Simulation summary

With LAK on r2SCAN geometries, we obtain for an O atom (bonded to 1 In and 3 Zn; 2.75 Å from the defect) at interstitial H (charge -1; as H on metal; nearest metals Zn at 1.6 Å, Zn at 1.7 Å, Zn at 2.9 Å, Zn at 3.1 Å and In at 3.3 Å) in low-density a-InGaZnO4 (ρ = 5.53 g/cm³) (remark: such values missed their lab check; a learned potential made the glass; usually not the lowest form at this charge) a quadrupole coupling C_Q of ¹⁷O of 3.47 MHz.